Simulation summary

ωB97X-D3(BJ) predicts that the gas-phase ligand exchange Hf(CH3O)2(CH3)2 + Al(CH3)3 → Hf(CH3O)(CH3)3 + Al(CH3O)(CH3)2 has a r(Hf–C) for the bond formed in the first product of 2.23 Å, a Mayer bond order between the newly bonded Hf and C atoms in the first product of 0.98, a Hirshfeld stockholder charge on the first product's hafnium atom of 0.80 e, a length of the newly formed Al–O bond in the second product of 1.70 Å, a Mayer bond order (MBO) of the newly formed Al–O bond in the second product of 1.14 and a Hirshfeld charge on Al in the second product of 0.62 e.

DD-PBE0 on HSE06 geometries gives the La$_{\mathrm{Hf}}$-La$_{\mathrm{Hf}}$ complex in ferroelectric orthorhombic hafnium oxide (charge -1, spin 1/2, about C1 symmetry, nucleus: O with 2 Hf at 1.99 to 2.13 Å, 1 O at 2.25 Å and 1 La at 2.58 Å, 2.25 Å from the atom with the most spin) (remark: this charge is never the stable one; the defect's images may have set the spin's place; the electron may be partly the host's own) a ¹⁷O isotropic hyperfine coupling constant of -45.3 MHz, an electron–nuclear dipolar coupling constant T for ¹⁷O (A∥ = A$_{iso}$ + 2T) of -67.8 MHz, a ¹⁷O quadrupole coupling constant of -7.14 MHz and a spin density integrated over the atom's Voronoi cell of 0.422 electrons.

HSE06 on r2SCAN geometries gives a Ga atom (bonded to 4 O; 3.66 Å from the defect) at an O vacancy (charge 0; the missing O was bonded to 1 In, 1 Ga and 1 Zn; nearest metals In at 1.3 Å, Ga at 1.7 Å, Zn at 3.2 Å, In at 3.4 Å and Zn at 3.5 Å) in amorphous InGaZnO_x (In/Ga/Zn molar ratio 1/2/1) (remark: such values missed their lab check; a learned potential made the glass; includes a lasting rearrangement of the glass) a NQCC C_Q for Ga-71 of 14.8 MHz.

RPBE//r2SCAN+rVV10 predicts that the etch step (*N)3Si(NH2) + HF(g) + NH3(g) → (*N)3SiF + NH3(g) + NH3(g) (HF replacing NH2, with NH3 as the proton's relay) on amorphous Si3N4 with 4.3 NH2 and 4.3 NH per nm² (at the Si that starts bonded to N at 1.72, N at 1.75, N at 1.77 and N at 1.77 Å, whose 1.72 Å bond breaks, 1.16 nm² cell) (remark: not checked against measurements; one patch of a glass that a learned potential made; one site of one small amorphous model; the surface is metastable, as it has a lower form) has a pre-reaction coadsorption energy of the two molecules (negative values indicate binding) of -0.74 eV.

optB86b-vdW on r2SCAN geometries gives the point defect Ti$_{\mathrm{Al}}$ in rhodium aluminide (RhAl) [Pm-3m] (rich limits set by the pure elements or spontaneous vacancies, ignoring other compounds) (remark: not checked against measurements) a defect formation energy of dissolved Ti, Rh-rich chemical potentials, bulk Ti reference of -1.59 eV and a defect formation energy of dissolved Ti, Al-rich chemical potentials, bulk Ti reference of 0.14 eV.

HISS predicts that oxygen vacancy near the a-HfO$_2$/a-SiO$_2$ interface (model 2) (1.0 Å into the amorphous HfO2 from interface 1) (remark: one site in one model; a lower structure may be missing; the same calculation in HSE06 missed its lab check) has an ε(+2/+1) − E$_{VBM}$, a-HfO$_2$ of 4.37 eV.

LDA predicts that a bilayer of GaSe-type Ga2SSe (S-Ga-Ga-Se from the bottom) on HfS2 midway between AbC AccA and AbC BaaB stacking (sites lettered from the bottom, anions in capitals, strained to a common lattice) (remark: not checked against measurements) has an energy relative to AbC AccA stacking of 20.44 meV per unit cell, a d$_{int}$ (distance between the layers' facing atomic planes) of 3.050 Å and a Δφ (electrostatic potential in vacuum, above minus below) of 244.7 mV.

HSE06 on r2SCAN geometries predicts that an O atom (bonded to 3 Ga at 1.85 to 1.95 Å) in amorphous In-Ga oxide (In:Ga = 1:1) (defect-free, quenched sample 7) (remark: such values missed their lab check; a learned potential made the glass) has a ¹⁷O quadrupolar coupling constant C_Q of 7.34 MHz.

optB88-vdW//rev-vdW-DF2 gives Ru(tmm)(CO)3 adsorbed on Ru(10-15) precovered with 11.8 H per nm² (1.69 nm² cell, tmm: trimethylenemethane) (remark: the same calculation in rev-vdW-DF2 missed its lab check on clean surfaces; a ligand is bound by another atom than usual) an adsorption energy E$_{ads}$ (negative = bound) of -3.09 eV.

r2SCAN+rVV10 predicts that the reaction O-H* + O-SiI3* → (O)2SiI2* + HI (later ligand exchange; following O-H* + SiI4 → O-SiI3* + HI; the grafted Si is bonded to one O of the surface) on a-SiO$_2$ surface, OH coverage 4.1 nm⁻² (1.45 nm² cell) (remark: this method missed its lab check on barriers; one patch of a glass that a learned potential made) has an energy barrier of 1.30 eV and a ΔE‡_rev (adsorbed products) of 1.24 eV.

optB88-vdW//rev-vdW-DF2 gives the reaction Ta(HN(CH3)2)(N(CH3)2)4(NH)* → Ta(N(CH3)2)4(NH)* + HN(CH3)2* on N-terminated ε-TaN(10-11) (remark: this method puts whole depositions too far uphill) a ΔE$_r$ (each adsorbed species calculated separately) of -2.94 eV.

PBEsol on HSE06 geometries predicts that Al on Ge's site next to Al on Ge's site in rutile GeO2 [P42/mnm] (charge -1, spin 1/2, about Cs symmetry, nucleus: Ge with 6 O at 1.84 to 1.97 Å, 1.97 Å from the atom with the most spin) (remark: the isotropic part lacks core polarization) has an isotropic ⁷³Ge hyperfine constant of 7.86 MHz and an anisotropic ⁷³Ge hyperfine coupling constant b (A∥ = a + 2b) of 0.18 MHz.